| compound | space group | system | theory | remark | ¹⁴N HFC principal value A_ii (lowest in magnitude) [MHz] | ¹⁴N A-tensor eigenvalue of intermediate magnitude [MHz] | largest-magnitude principal value of the ¹⁴N hyperfine tensor [MHz] | core polarisation term of the ¹⁴N isotropic HFCC [MHz] |
|---|---|---|---|---|---|---|---|---|
| 2H-aluminium nitride | - | H interstitial complexed with substitutional Sc on the Al site, charge 0, spin 1/2, about Cs symmetry, nucleus: N with 4 Al at 1.89 to 1.93 Å and 1 H at 2.09 Å, 2.09 Å from the atom with the most spin, mean of 2 alike | HSE06 | this charge is never the stable one | 8.23 | 8.26 | 19.7 | -3.44 |
| wurtzite GaN | P63mc | Mg on Ga's site next to Mg on Ga's site, charge -1, spin 1/2, about Cs symmetry, nucleus: N with 3 Ga at 1.91 to 1.92 Å and 1 Mg at 2.06 Å, 3.2 Å from the atom with the most spin | HSE06 | - | 1.58 | 1.58 | 12.7 | -3.64 |
| sinoite (disilicon dinitride oxide) | - | substitutional Co on the Si site, charge 0, spin 5/2, about C1 symmetry, nucleus: N with 2 Si at 1.72 Å and 1 Co at 1.81 Å, 1.81 Å from the atom with the most spin | HSE06 | - | 4.08 | 9.20 | 12.0 | -4.50 |
| h-boron nitride | - | substitutional Si on the B site, at the measured lattice, charge 0, spin 1/2, about C3v symmetry, nucleus: N with 3 B at 1.45 Å, 3.08 Å from the atom with the most spin | HSE06 | - | 11.9 | 11.9 | 23.1 | -3.30 |
| beta-trisilicon tetranitride | P6₃/m, no. 176 | substitutional Rh on the Si site, charge -2, spin 3/2, about Cs symmetry, nucleus: N with 3 Si at 1.70 to 1.75 Å, 4.53 Å from the atom with the most spin, mean of 2 alike | HSE06 | - | 1.19 | 1.19 | 1.60 | -0.06 |